Computed values

Crystal	Space group	Case	Method	Remark	Result
CaSiO<sub>3</sub>-walstromite	-	Cl-for-O substitution, Wyck. 2i, x/a = 0.41, y/b = 0.38, z/c = 0.41	DD-RSH-CAM	-	(−/+) level relative to the valence band maximum 6.39 eV; (−/+) level's depth below the conduction band minimum 2.48 eV
ordered ZnTe<sub>0.5</sub>Se<sub>0.5</sub>	P3m1, no. 156	Al-for-Zn substitution, on the 1b lattice site, (x, y, z) = (1/3, 2/3, 0.47)	r2SCAN+rVV10 with HSE06 band edges	-	(0/+) level relative to the valence band maximum 1.48 eV; (0/+) level's depth below the conduction band minimum 0.02 eV
baddeleyite (ZrO<sub>2</sub>)	-	C-for-Zr substitution	hybrid DFT (HSE06)	-	(2−/0) level relative to the valence band maximum 4.44 eV; (2−/0) level's depth below the conduction band minimum 0.82 eV; (3−/2−) level relative to the valence band maximum 4.85 eV; (3−/2−) level's depth below the conduction band minimum 0.41 eV
CsNaTiO<sub>3</sub>	Cmcm, no. 63	antisite Cs on the Na sublattice	hybrid DFT (HSE06)	-	(0/+) level relative to the valence band maximum 0.59 eV; (0/+) level's depth below the conduction band minimum 4.57 eV
Mg<sub>2</sub>AsN<sub>3</sub>	Cmc2<sub>1</sub>, no. 36	As vacancy	r2SCAN with HSE06 band edges	further charges may be stable	(+/3+) level relative to the valence band maximum 0.75 eV; (+/3+) level's depth below the conduction band minimum 3.36 eV; (−/+) level relative to the valence band maximum 2.20 eV; (−/+) level's depth below the conduction band minimum 1.90 eV; (2−/−) level relative to the valence band maximum 3.68 eV; (2−/−) level's depth below the conduction band minimum 0.42 eV
Cd4Te3Se	Pmm2	Te vacancy, site 1c at 0.5 0 0.26	DD-RSH-CAM	further charges may be stable	(0/2+) level relative to the valence band maximum 1.13 eV; (0/2+) level's depth below the conduction band minimum 0.65 eV
CdS	P6<sub>3</sub>mc, no. 186	H interstitial defect	hybrid DFT (HSE06)	further charges may be stable	(−/+) level relative to the valence band maximum 2.14 eV; (−/+) level's depth below the conduction band minimum 0.05 eV
SrAgAsO<sub>4</sub>	Cmcm, no. 63	Sr vacancy	r2SCAN with HSE06 band edges	further charges may be stable	(−/0) level relative to the valence band maximum 0.78 eV; (−/0) level's depth below the conduction band minimum 2.34 eV; (2−/−) level relative to the valence band maximum 1.03 eV; (2−/−) level's depth below the conduction band minimum 2.10 eV
4H-SiC	-	antisite Si on the C sublattice paired with the C vacancy	hybrid DFT (HSE06)	Si_C–v_C can rearrange into a lower defect	(+/2+) level relative to the valence band maximum 1.21 eV; (+/2+) level's depth below the conduction band minimum 1.93 eV; (0/+) level relative to the valence band maximum 1.31 eV; (0/+) level's depth below the conduction band minimum 1.83 eV; (−/0) level relative to the valence band maximum 2.73 eV; (−/0) level's depth below the conduction band minimum 0.41 eV
monoclinic HfO<sub>2</sub>	P2<sub>1</sub>/c, no. 14	Ba-for-Hf substitution paired with a W-for-Hf substitution	PBE0	some electrons of Ba_Hf–W_Hf(-3) may be the host's own	(3−/2−) level relative to the valence band maximum 5.91 eV
perovskite SrHfS<sub>3</sub>	-	antisite Sr on the Hf sublattice	DD-RSH-CAM	further charges may be stable	(2−/0) level relative to the valence band maximum 1.15 eV; (2−/0) level's depth below the conduction band minimum 1.44 eV
Y3ONS2	C2/m	O on S's site, site 4i at 0.22 0 0.15	hybrid DFT (HSE06)	-	(0/+) level relative to the valence band maximum 0.30 eV; (0/+) level's depth below the conduction band minimum 2.93 eV
ordered Cd<sub>0.75</sub>Zn<sub>0.25</sub>S	P-43m, no. 215	H interstitial defect	hybrid DFT (HSE06)	further charges may be stable	(−/+) level relative to the valence band maximum 2.21 eV; (−/+) level's depth below the conduction band minimum 0.12 eV
CaMg(AsO<sub>4</sub>)F	C2/c, no. 15	F vacancy	hybrid DFT (HSE06)	-	(−/+) level relative to the valence band maximum 4.23 eV; (−/+) level's depth below the conduction band minimum 2.08 eV
BaSi2O5	Pnma	O vacancy, site 8d at 0.09 0.04 0.76	DD-RSH-CAM	further charges may be stable	(0/2+) level relative to the valence band maximum 5.35 eV; (0/2+) level's depth below the conduction band minimum 3.79 eV
Sr<sub>3</sub>Al<sub>2</sub>P<sub>4</sub>	C2/c, no. 15	S-for-P substitution, Wyckoff site 8f, x = 0.16, y = 0.08, z = 0.58	r2SCAN with HSE06 band edges	-	(0/+) level relative to the valence band maximum 1.93 eV; (0/+) level's depth below the conduction band minimum 0.04 eV
A-La<sub>2</sub>O<sub>3</sub>	-	C-for-La substitution	PBE0	C_La(-3) can rearrange into a lower defect; C_La can rearrange into a lower defect; the host may rearrange around C_La(-4); the host may rearrange around C_La(-3)	(4−/3−) level relative to the valence band maximum 4.70 eV
2H-WSe<sub>2</sub>	P6<sub>3</sub>/mmc, no. 194	Co-for-W substitution	r2SCAN+rVV10 with HSE06 band edges	-	(0/+) level relative to the valence band maximum 0.11 eV; (0/+) level's depth below the conduction band minimum 1.39 eV; (−/0) level relative to the valence band maximum 0.76 eV; (−/0) level's depth below the conduction band minimum 0.74 eV; (2−/−) level relative to the valence band maximum 1.06 eV; (2−/−) level's depth below the conduction band minimum 0.44 eV
ScInS<sub>2</sub>	R-3m, no. 166	Pm-for-In substitution	hybrid DFT (HSE06)	further charges may be stable; 4f levels left out	(+/2+) level relative to the valence band maximum 0.82 eV; (+/2+) level's depth below the conduction band minimum 0.01 eV; (0/+) level relative to the valence band maximum 0.83 eV; (0/+) level's depth below the conduction band minimum 0.00 eV
SbPS<sub>4</sub>	P-1, no. 2	native S interstitial	r2SCAN+rVV10 with HSE06 band edges	-	(+/2+) level relative to the valence band maximum 0.70 eV; (+/2+) level's depth below the conduction band minimum 2.05 eV; (0/+) level relative to the valence band maximum 0.72 eV; (0/+) level's depth below the conduction band minimum 2.03 eV; (2−/0) level relative to the valence band maximum 1.80 eV; (2−/0) level's depth below the conduction band minimum 0.94 eV
MoO<sub>3</sub>	P6<sub>3</sub>/m, no. 176	O vacancy, 6h site at (0.01, 0.28, 0.25)	hybrid DFT (HSE06)	-	(+/2+) level relative to the valence band maximum 2.14 eV; (+/2+) level's depth below the conduction band minimum 2.18 eV; (0/+) level relative to the valence band maximum 3.37 eV; (0/+) level's depth below the conduction band minimum 0.96 eV
ZnInGaO4	R3m	Pb on Zn's site	DD-RSH-CAM	further charges may be stable	(+/2+) level relative to the valence band maximum 3.08 eV; (+/2+) level's depth below the conduction band minimum 1.39 eV; (0/+) level relative to the valence band maximum 3.31 eV; (0/+) level's depth below the conduction band minimum 1.16 eV
BaSF	C2/m, no. 12	S vacancy	hybrid DFT (HSE06)	-	(0/+) level relative to the valence band maximum 0.24 eV; (0/+) level's depth below the conduction band minimum 3.41 eV
α-quartz SiO<sub>2</sub>	-	C-for-O substitution paired with a N-for-O substitution	PBE0	C_O–N_O(+3) may not be converged; the host may rearrange around C_O–N_O(+3)	(+/3+) level relative to the valence band maximum 1.51 eV